Y$_{2}$Al$_{3}$Si in R$\bar{3}$m, (0001) surface; the study of adsorption in HSE06 (starting from r2SCAN's structures); adsorption energy of Cl by HSE06 -2.318 eV
Mg7Ga in P-6m2, (0001) surface; the study of adsorption in HSE06 (starting from r2SCAN's structures); adsorption energy of Cl by HSE06 -1.886 eV